Simulation summary

Dissolved Sb in Pd2Si [P-62m] (rich limits set by the pure elements or spontaneous vacancies, ignoring other compounds) was studied in optB86b-vdW on r²SCAN geometries (remark: the same calculation in r2SCAN missed its lab check; this route is in doubt), where its Pd-rich equilibrium activation enthalpy of diffusion via V_Pd, with its most stable site as the zero of energy equals 5.60 eV and its equilibrium activation energy for diffusion by the Pd vacancy mechanism, relative to its most stable site (Si-rich limit) equals 1.56 eV.

Within transition-state theory on r²SCAN+rVV10, the reaction O-Zr(NMe2)3* + O3 → O-Zr(NMe2)2(NMeCH2-OOOH)* (oxidant's insertion; following O-H* + Zr(NMe2)4 → O-Zr(NMe2)3* + HNMe2; the grafted Zr is bonded to one O and one OH of the surface) on hydroxylated (101) surface of α-cristobalite SiO<sub>2</sub>, 4.9 OH nm⁻², all single silanols (surface supercell of 1.63 nm²) (remark: not checked against measurements; a higher saddle may lie on the way; a lower path may exist; a spin crossing wasn't calculated; an electron probably moves on adsorption; its electronic state is in doubt; one determinant describes ozone poorly; other bonds change too; the starting surface has a lower form; the surface has already gained unpaired spins) is found to have a log₁₀ of the first-order rate constant for reaction from the adsorbed state, in s⁻¹, at 100 °C of -1.7, a log₁₀ of the first-order rate constant for reaction from the adsorbed state, in s⁻¹, at 200 °C of 1.5, a log₁₀ of the first-order rate constant for reaction from the adsorbed state, in s⁻¹, at 300 °C of 3.5 and a log₁₀ of the first-order rate constant for reaction from the adsorbed state, in s⁻¹, at 400 °C of 5.0.

Within ωB97M-V//ωB97X-D3(BJ), the gas-phase proton-transfer reaction BBr<sub>2</sub>F + HF → BBrF<sub>2</sub> + HBr (remark: this method missed its lab check on activation energies) is found to have an activation enthalpy at 298 K relative to the separated reactants on the singlet surface of 41.3 kJ/mol.

The gallium–yttrium complex (GaHf–YZr) in ordered Hf<sub>0.5</sub>Zr<sub>0.5</sub>O<sub>2</sub> [No. 7] (polar orthorhombic phase, Hf and Zr in alternate (001) planes, charge -1, spin 1/2, about C1 symmetry, nucleus: Hf with 7 O at 2.03 to 2.29 Å, 2.29 Å from the atom with the most spin) was studied in PBEsol on HSE06 geometries (remark: this charge is never the stable one; the isotropic part lacks core polarization), where its Hf-177 isotropic HFCC equals -12.8 MHz and its dipolar ¹⁷⁷Hf hyperfine coupling constant T (A∥ = a<sub>iso</sub> + 2T) equals -0.33 MHz.

Within RPBE//rev-vdW-DF2, the reaction CH3N* → CH3* + N* on Sc/Si-terminated ScSi(010) (axes c < a < b) (remark: not checked against measurements) is found to have a ΔE of reaction with adsorbates at infinite separation of -0.52 eV.

Within RPBE, Nb diffusion along the Σ7 (321)[-111] symmetric tilt grain boundary in bcc Mo (remark: the same calculation in r2SCAN missed its lab check) is found to have a segregation energy referenced to the solute's lowest-energy site in bulk Mo (negative values favor segregation) of -0.24 eV.

Within ωB97M-V//r²SCAN+rVV10, the ligand transfer F* + SiHCl(CH3)2 → H* + SiFCl(CH3)2, which hands H to a top Hf atom (originally bonded to 6 F) on amorphous HfF<sub>4</sub> (a-HfF<sub>4</sub>) (cell area 1.39 nm²) (remark: r2SCAN+rVV10 missed its lab check on barriers; one site of one small amorphous model) is found to have an activation energy from the adsorbed state of 1.29 eV, an energy of the TS referenced to the separated reactants of 0.41 eV, a transition-state energy relative to the adsorbed products of 0.38 eV and an overall energy barrier, desorption included (largest energy rise from any state to any later state) of 1.67 eV.

Within rev-vdW-DF2, the elementary step N<sub>2</sub>H<sub>4</sub>* + Cl* ⟶ NH<sub>2</sub>NH* + HCl* on Cl-precovered Rh(211) at 5.6 Cl per nm² (A = 1.07 nm²) (remark: not checked against measurements) is found to have a ΔE of reaction with adsorbates at infinite separation of 0.75 eV.